DFT results

Task: estimate the PBEsol result for tungsten in an interstitial position (W_{i}) in ferroelectric orthorhombic HfO2 (minimum-energy geometry along the jump path) (remark: not checked against measurements).
Answer: lowest principal value of the defect elastic dipole, q = +2, Fermi energy at the valence-band maximum (expansion positive) 14.7 eV, elastic dipole tensor, middle principal component, q = +2, EF at VBM, positive if the defect expands the lattice 23.1 eV and highest elastic dipole principal value for the defect with charge +2, Fermi level at the top of the valence band (expansion positive) 28.3 eV

Q: What does DD-r2SCAN give for phosphorus replacing aluminum (P_{Al}) in w-AlN (global-minimum configuration found for each charge state) (remark: not checked against measurements)?
A: The P_min (q = 0), lowest principal value of the elastic dipole tensor Pij (P > 0 for expansion) is -0.9 eV, the P2 (q = 0), elastic dipole tensor eigenvalue with P1 ≤ P2 ≤ P3 (positive for expansion) is -0.9 eV and the largest eigenvalue of the defect force-dipole tensor at charge 0 (positive when the defect expands the lattice) is 14.7 eV.

Task: estimate the HSE06 result for silver in an interstitial position (Ag_{i}) in 4H-SiC (global-minimum configuration found for each charge state) (remark: not checked against measurements).
Answer: lowest principal value of the defect elastic dipole, q = +1, Fermi energy at the valence-band maximum (expansion positive) 21.9 eV, elastic dipole tensor, middle principal component, q = +1, EF at VBM, positive if the defect expands the lattice 29.2 eV and highest elastic dipole principal value for the defect with charge +1, Fermi level at the top of the valence band (expansion positive) 29.2 eV

Task: estimate the DD-r2SCAN result for As on Si's site next to Zn on Si's site in diamond cubic Si [Fd-3m] (in its lowest form at each charge).
Answer: lowest principal value of the defect elastic dipole, q = -1, Fermi energy at the valence-band maximum (expansion positive) 1.9 eV, elastic dipole tensor, middle principal component, q = -1, EF at VBM, positive if the defect expands the lattice 2.2 eV and highest elastic dipole principal value for the defect with charge -1, Fermi level at the top of the valence band (expansion positive) 2.2 eV